Computed values

Crystal, Space group, Case, Functional, Resistivity ρ at 300 K [micro-ohm cm]
trigonal Ba2YS3, "P-3m1, No. 164", -, DFT-PBEsol, 32
trigonal TiCo2ZnGe2, "P-3m1, No. 164", on the lattice of ScCo2ZnGe2, DFT (r2SCAN), 44